methylated amorphous SiO2 as a model for SiOCH, with 2.8 Si–CH3 nm⁻² and 1.4 OH nm⁻², inhibitor layer of butyl(dimethylamino)dimethylsilane (bound by SiMe2(nBu)(NMe2) + H* → SiC6H15* + C2H7N), 1.45 nm² cell by HSE06-D3(BJ)//r²SCAN+rVV10 (remark: r2SCAN+rVV10 missed its lab check on layers' densities and losses; another form might fill its gaps; one patch of a glass that a learned potential made; the slab may have a lower form) -> number of molecules per unit area at saturation (until sites run out or further molecules gain over 0.5 eV less than the first) 0.7 molecules per nm²
amorphous InGaZnO4 with a low mass density of 4.75 g cm⁻³, O atom (of a hydroxyl; neighbours Ga at 1.81 Å (which has 4 O), Zn at 1.96 Å (4 O); H at 1.034 Å; 1.03 Å from the defect) at interstitial H (charge +1; as a hydroxyl; nearest metals Ga at 2.2 Å, Zn at 2.3 Å, Zn at 2.4 Å, In at 3.1 Å and Ga at 3.1 Å), 1 eV broadening, energy scale calibrated to ZnO's measured peak by r²SCAN with half a core hole (remark: such values missed their lab check; a learned potential made the glass; includes a lasting rearrangement of the glass) -> O K-edge onset energy (σ = 0.25 Mb) 533.48 eV, centroid energy of the O K-edge absorption spectrum between 528 and 548 eV 540.39 eV, energy of the 1st of 3 peaks in the oxygen K-edge X-ray absorption spectrum 537.6 eV, O K-edge photoabsorption peak location (no. 2 of 3) 540.1 eV, energy of the 3rd of 3 absorption maxima at the oxygen K edge 542.6 eV
monoclinic HfO2, molybdenum dopant on a hafnium site (MoHf), charge -3, spin 1/2, about C1 symmetry, nucleus: O with 2 Hf at 1.99 to 2.08 Å and 1 Mo at 2.21 Å, 2.21 Å from the atom with the most spin by HSE06 hybrid DFT (remark: this charge is never the stable one) -> a_iso(¹⁷O) 3.00 MHz, anisotropic part b of the ¹⁷O hyperfine interaction (A∥ = a_iso + 2b) -1.20 MHz, e²qQ/h for ¹⁷O -1.85 MHz, asymmetry parameter of the electric-field-gradient (EFG) tensor 0.58, integrated spin magnetization in the atom's Voronoi volume 0.018 electrons